Computed values

Calculations on RhTeBr (Pnma, No. 62) with a learned potential, at 300 K with vibrations, on a structure that the potential relaxed and DFT didn't yield a V(300 K) from an ML potential including phonons of 23.83 Å^3/atom.
Calculations on Be2MgAs2 (P-3m1, No. 164) with HSE06 hybrid DFT yield a cell volume per atom of 15.8 Å^3/atom.
With G0W0 from r²SCAN, we obtain for GeWO4 (Cc) (start: r²SCAN) a minimum direct G0W0 band gap (r2SCAN starting point) of 2.36 eV and an Eg,dir − Eg (G0W0 on r2SCAN) of 0.05 eV.
With r²SCAN, of the electrons alone, at long wavelengths, we obtain for BiLiSe2 (I41/amd, No. 141) a refractive index (RI) of 4.630 and a Δn of 1.893.
Calculations on Ba2Na5O (P-3m1, No. 164) with r²SCAN+rVV10 yield an E_form of -0.64 eV per atom.
With r2SCAN meta-GGA, we obtain for Cs2TlSbI6 (Fm-3m) a mh* along the heaviest direction of 0.14 m₀, a splitting between the top two valence bands at the VBM of 1.31 eV and a mean effective mass m* of the heavier charge carrier of 0.24 m₀.
Calculations on ilmenite-type zinc metagermanate with r2SCAN meta-GGA yield an effective mass of electrons of 0.25 m₀.
With GGA-PBE, we obtain for Zr2TcAg (P4/mmm) a cell volume per atom of 19.2 Å^3/atom.
Calculations on α-sodium antimony disulfide with r²SCAN+rVV10 with independent particles and HSE06's gap yield an electronic contribution to the relative permittivity at the independent-particle level of 7.80, a polarization-dependent absorption edge shift of 0.71 eV, a photovoltaic efficiency limit for an absorber thickness of 500 nm of 23.2 % and an optical absorption coefficient α at 589 nm of 4.37 per μm.
Calculations on SnBaNa2S4 (I-42m, No. 121) with vdW-DF-cx yield an E_form of -1.24 eV per atom.
With r²SCAN+rVV10, we obtain for stannite Cu2ZnSiTe4 (I-42m) a mass per unit volume of 5.80 g/cc, a decomposition energy (negative if stable) of 9 meV atom⁻¹ and a cohesive energy Ec of 3.30 eV per atom. Measurements on it find a density of 5.77 g/cm³ (stannite, 300 K, X-ray).
Calculations on Ba2PtGa (Amm2) with r2SCAN meta-GGA yield a mass per unit volume of 6.88 g/cc, a decomposition energy (negative if stable) of 55 meV atom⁻¹, a cohesive energy Ec of 3.83 eV per atom and a density of states at the Fermi level of 0.94 per eV per atom.
With G0W0 from r²SCAN, we obtain for Zn5Sb2Br4 (C2, No. 5) (start: r²SCAN) a minimum direct G0W0 band gap (r2SCAN starting point) of 2.32 eV and an Eg,dir − Eg (G0W0 on r2SCAN) of 0.00 eV.
Calculations on PbTl2Se2 (R-3m, No. 166) with r²SCAN+rVV10 yield a cell volume per atom of 30.5 Å^3/atom.
With HSE06 hybrid DFT, we obtain for tungsten trisulfide (P21/m, No. 11) a computed electronic band gap of 0.00 eV.
With r2SCAN meta-GGA, we obtain for Ga2Cu2Sr (I4/mmm, No. 139) a ρ(300 K) of 16.0 μΩ-cm.